## Cu substituting for one Ni atom at a depth of 5.0 Å in Ni/Si-terminated NiSi(010), b < a < c setting
rev-vdW-DF2 results
vertical position of Cu above the clean surface's outermost atoms: -4.97 Å
Cu displacement from the ideal lattice site: 0.04 Å
nearest Cu–Si separation: 2.33 Å
nearest Cu–Ni separation: 2.64 Å
q_Bader(Cu): -0.25 e
maximum displacement of the host atoms: 0.08 Å